First-principles data

Si, Hf interstitial (Hf_i), charge +2, spin 1, about C3v symmetry, nucleus: Si with 4 Si at 2.33 to 2.52 Å and 1 Hf at 2.52 Å, 2.52 Å from the atom with the most spin, mean of 3 alike by r2SCAN on HSE06 geometries (remark: the ground state is unsure) -> net spin on the atom (in its Voronoi cell) 0.043 electrons
beta-Si3N4 (space group P63/m), N vacancy (V_N), charge -2, spin 1/2, on the N site with 3 Si at a mean 1.74 Å, about Cs symmetry, nucleus: Si with 3 N at 1.83 to 1.91 Å and 2 Si at 2.47 Å, with the most spin by DD-PBE0 on HSE06 geometries -> net spin on the atom (in its Voronoi cell) 0.234 electrons
monoclinic HfO2, H-Si pair (H_i–Si_Hf), charge 0, spin 1/2, about C1 symmetry, nucleus: Si with 3 O at 1.64 to 1.67 Å, part of the defect and with the most spin by HSE06 hybrid DFT (remark: this charge is never the stable one) -> net spin on the atom (in its Voronoi cell) 0.382 electrons, net s spin on the atom (in its PAW sphere) 0.120 electrons, net p spin on the atom (in its PAW sphere) 0.159 electrons, net d spin on the atom (in its PAW sphere) 0.018 electrons
4H-SiC, vacancy-As pair (V_Si–As_Si), 4H polytype, charge -2, spin 1/2, on the quasi-cubic site of Si and the quasi-cubic site of Si, about C1 symmetry, nucleus: C with 3 Si at 1.78 Å, 3.38 Å from the atom with the most spin by r2SCAN on HSE06 geometries -> net spin on the atom (in its Voronoi cell) 0.120 electrons
low quartz (SiO2), Li-vacancy pair (Li_i–V_Si), charge -2, spin 1/2, about C1 symmetry, nucleus: Si with 4 O at 1.59 to 1.65 Å, 3.59 Å from the atom with the most spin by DD-PBE0 on HSE06 geometries (remark: HSE06, which gave the structure, may spread the hole too far) -> net spin on the atom (in its Voronoi cell) 0.007 electrons
beta-Ga2O3, C interstitial (C_i), charge +3, spin 1/2, about Cs symmetry, nucleus: O with 1 C at 1.37 Å and 2 Ga at 1.97 to 2.15 Å, 1.37 Å from the atom with the most spin, mean of 2 alike by r2SCAN on HSE06 geometries (remark: this charge is never the stable one) -> net spin on the atom (in its Voronoi cell) 0.091 electrons
Si2N2O (space group Cmc21), vacancy of N, charge -2, spin 1/2, about C1 symmetry, nucleus: Si with 1 O at 1.68 Å, 2 N at 1.78 to 1.82 Å and 1 Si at 2.36 Å, 2.36 Å from the atom with the most spin by DD-PBE0 on HSE06 geometries -> net spin on the atom (in its Voronoi cell) 0.138 electrons
GaP, vacancy-vacancy pair (V_P–V_Ga), charge +2, spin 1, about Cs symmetry, nucleus: P with 3 Ga at 2.35 to 2.36 Å, 3.67 Å from the atom with the most spin, mean of 2 alike by DD-PBE0 on HSE06 geometries -> net spin on the atom (in its Voronoi cell) 0.385 electrons
hexagonal La2O3 (space group P-3m1), N on O's site next to a vacancy of La, charge +1, spin 1/2, on the O site with 4 La at a mean 2.39 Å, about C1 symmetry, nucleus: La with 7 O at 2.30 to 2.78 Å, 3.73 Å from the atom with the most spin by HSE06 hybrid DFT -> net spin on the atom (in its Voronoi cell) 0.006 electrons, net p spin on the atom (in its PAW sphere) 0.001 electrons, net d spin on the atom (in its PAW sphere) 0.003 electrons, net f spin on the atom (in its PAW sphere) 0.001 electrons